Computed values

We ran ωB97X-D3(BJ) on gaseous LiCp⁺ (doublet, cation of: (cyclopentadienyl)lithium) and found that its Hirshfeld charge on Li is 0.62 e, its total Hirshfeld charge of the cyclopentadienyl group is 0.38 e, its integrated spin density on the Li atom (Hirshfeld partitioning) is 0.04 and its Hirshfeld spin density on the cyclopentadienyl ligand is 0.96.
We ran ωB97X-D3(BJ) on gaseous Li(O2CH)⁻ (doublet, anion of: (formato)lithium) (remark: more diffuse functions might bind the anion more) and found that its Hirshfeld charge on Li is -0.34 e, its Hirshfeld charge on the formato ligand is -0.66 e, its integrated spin density on the Li atom (Hirshfeld partitioning) is 0.97 and its Hirshfeld spin population on the formato ligand is 0.03.
We ran ωB97X-D3(BJ) on gaseous Li(MeCp)⁺ (doublet, cation of: (methylcyclopentadienyl)lithium) and found that its Hirshfeld charge on Li is 0.58 e, its Hirshfeld partial charge of the methylcyclopentadienyl (MeCp) ligand is 0.42 e, its integrated spin density on the Li atom (Hirshfeld partitioning) is 0.04 and its Hirshfeld-partitioned spin population of the methylcyclopentadienide ligand is 0.96.
When gaseous LiBr (name: lithium bromide) is calculated with ωB97X-D3(BJ), the Hirshfeld charge on Li is 0.55 e and the Hirshfeld charge on Br is -0.55 e.